Q: What does DFT (PBEsol) give for CoMnCTe (Pmn21)?
A: The mean atomic volume is 14 Å³/atom.

Q: What does PET-OMat-S (machine-learned potential) give for Zn2OSe (P-6m2) (at 6 GPa)?
A: The mean atomic volume is 17 Å³/atom.